First-principles data

r2SCAN predicts that Mo2PbSn3 (space group Fmm2) has a lowest optical phonon at the zone centre (negative if imaginary) of 83.34 cm⁻¹.

MACE-MPA-0 (machine-learned potential) gives Ba2NaSr (space group F-43m) a lowest optical phonon at the zone centre (negative if imaginary) of 59.00 cm⁻¹.

PET-OMat-S (machine-learned potential) gives W2IrNi (space group Pmm2) (+1.5% uniaxial strain along [100]) a lowest optical phonon at the zone centre (negative if imaginary) of 69.63 cm⁻¹.

SevenNet-l3i5 (machine-learned potential) predicts that Pb5S4Se2Sn (space group P-3m1) (+1.2% (11-20) biaxial strain) has a lowest optical phonon at the zone centre (negative if imaginary) of -56.94 cm⁻¹.

MACE-MPA-0 (machine-learned potential) predicts that Ba2In3Mg (space group Cm) (1.5 GPa) has a lowest optical phonon at the zone centre (negative if imaginary) of 57.13 cm⁻¹.

r2SCAN+rVV10 predicts that HfMoSe4 (space group C2/m) has a lowest optical phonon at the zone centre (negative if imaginary) of 70.16 cm⁻¹.

MACE-MPA-0 (machine-learned potential) gives Na2LaYSe4 (space group P2/m) a lowest optical phonon at the zone centre (negative if imaginary) of 63.32 cm⁻¹.

PET-OMAD-S (machine-learned potential) predicts that NbPt (space group P4/nmm) has a lowest optical phonon at the zone centre (negative if imaginary) of 65.38 cm⁻¹.

PET-OMat-S (machine-learned potential) gives L12 Ir3Ti a lowest optical phonon at the zone centre (negative if imaginary) of 123.1 cm⁻¹.

r2SCAN gives AsBIn3P3 (space group Cm) a lowest optical phonon at the zone centre (negative if imaginary) of -41.72 cm⁻¹.

PBEsol predicts that Ga4BSb5 (space group I-4) has a lowest optical phonon at the zone centre (negative if imaginary) of 68.77 cm⁻¹, a mean lattice thermal conductivity at 300 K of 18.95 W/(m K), a lattice thermal conductivity across the c axis at 300 K of 18.65 W/(m K), a lattice thermal conductivity along the c axis at 300 K of 19.55 W/(m K) and a mean lattice thermal conductivity at 300 K with a single isotope of each element of 19.21 W/(m K).

SevenNet-l3i5 (machine-learned potential) gives Ba2Nb2O7 (space group C2/m) (at 4 GPa) a lowest optical phonon at the zone centre (negative if imaginary) of 52.82 cm⁻¹.

SevenNet-0 (machine-learned potential) predicts that wolframite NiO4W (+1% (001) biaxial strain) (remark: not the ground state) has a lowest optical phonon at the zone centre (negative if imaginary) of 91.63 cm⁻¹.

PBEsol predicts that ordered CdS0.2Te0.8 (space group Imm2) has a lowest optical phonon at the zone centre (negative if imaginary) of 29.51 cm⁻¹, a mean lattice thermal conductivity at 300 K of 3.524 W/(m K) and a mean lattice thermal conductivity at 300 K with a single isotope of each element of 3.558 W/(m K).

HSE06 predicts that Ag2PdPt5 (space group Immm) (+1.6% axial strain in the [001] direction) has a lowest optical phonon at the zone centre (negative if imaginary) of 72.84 cm⁻¹.

SevenNet-0 (machine-learned potential) predicts that BaAu2GaGe (space group I-4m2) (-0.75% biaxial strain in the (110) plane) has a lowest optical phonon at the zone centre (negative if imaginary) of 45.23 cm⁻¹.

HSE06 predicts that BeZn2Te3 (space group P3m1) (at 0.5 GPa) has a lowest optical phonon at the zone centre (negative if imaginary) of 41.34 cm⁻¹.

LDA gives L12 GeNi3 (ε = +1.6% along [111], all other strain components zero) a lowest optical phonon at the zone centre (negative if imaginary) of 160.9 cm⁻¹.

r2SCAN predicts that L12 Pd3Ti (+1.5% biaxial strain in (111), no Poisson relaxation) has a lowest optical phonon at the zone centre (negative if imaginary) of 119.4 cm⁻¹.

PET-MAD-S 1.6 (machine-learned potential) gives CdCu2SeSiTe3 (space group Cm) (-2% axial strain in the [100] direction) a lowest optical phonon at the zone centre (negative if imaginary) of 44.22 cm⁻¹.

PET-OMat-S (machine-learned potential) predicts that NbNi2V3 (space group Fmm2) (in the Ta3NbNi2 lattice) has a lowest optical phonon at the zone centre (negative if imaginary) of 98.27 cm⁻¹.

GFN1-xTB (tight binding) predicts that Al4As5B (space group R3m) has a lowest optical phonon at the zone centre (negative if imaginary) of 21.52 cm⁻¹.

HSE06 gives RbK3Na2As2 (space group P3m1) a lowest optical phonon at the zone centre (negative if imaginary) of 49.74 cm⁻¹.

MACE-MPA-0 (machine-learned potential) gives Al3In2N4Sb (space group Cm) (remark: doubtful: it relaxed to a cell whose proportions differ from the given one's by over 8%) a lowest optical phonon at the zone centre (negative if imaginary) of 54.04 cm⁻¹.

PET-OMat-S (machine-learned potential) gives Al3B2Ga2Sb7 (space group R3m) a lowest optical phonon at the zone centre (negative if imaginary) of 27.37 cm⁻¹.

r2SCAN predicts that YScPd2 (space group Fm-3m) (on the lattice of YScCu2) has a lowest optical phonon at the zone centre (negative if imaginary) of 79.16 cm⁻¹, an electron-phonon coupling constant λ of 0.364 and an electrons' mean free path at 300 K of 7.756 nm.

PET-OMAD-S+D3(BJ) (machine-learned potential) predicts that Br2Cl2Cu2Hg (space group C2) has a lowest optical phonon at the zone centre (negative if imaginary) of 27.34 cm⁻¹.

MACE-MPA-0 (machine-learned potential) gives LaVO4 (space group I41/a) a lowest optical phonon at the zone centre (negative if imaginary) of 98.80 cm⁻¹.

HSE06 gives GaZr5 (space group P4/mmm) a lowest optical phonon at the zone centre (negative if imaginary) of 77.74 cm⁻¹.

PBEsol gives Ni2GeO4 (space group Fd-3m) (+2% biaxial strain in the (001) plane) a lowest optical phonon at the zone centre (negative if imaginary) of 147.4 cm⁻¹.

PBEsol predicts that BaSrCaFeSe6 (space group F-43m) has a lowest optical phonon at the zone centre (negative if imaginary) of -39.75 cm⁻¹.

PET-MAD-S 1.6 (machine-learned potential) predicts that TiWB (space group Cmcm) has a lowest optical phonon at the zone centre (negative if imaginary) of 145.8 cm⁻¹.